DFT results

r2SCAN meta-GGA run on TlIn4Br3I2 (space group No. 12) finished: Tl–neighbour distance averaged over the 6 closest atoms = 3.454 Å, In–neighbour distance averaged over the 6 closest atoms = 3.410 Å
r2SCAN meta-GGA run on TlIn4Cl2Br3 (space group No. 12) finished: Tl–neighbour distance averaged over the 6 closest atoms = 3.258 Å, In–neighbour distance averaged over the 6 closest atoms = 3.273 Å